We ran MACE-MPA-0 (machine-learned potential) on Pb3GeO4 [I4mm, No. 107] and found that its volume is 21 Å³/atom. We ran HSE on MoRhCu4 [F-43m, No. 216] and found that its theoretical band gap is 0.0 eV.